Simulation summary

PBE run on MnCo [P4/mmm] (remark: doubtful: the cell and its end members may not have kept one structure) finished: mixing enthalpy (reference states: Mn and Co, both in space group Fm-3m) = 18.76 meV atom⁻¹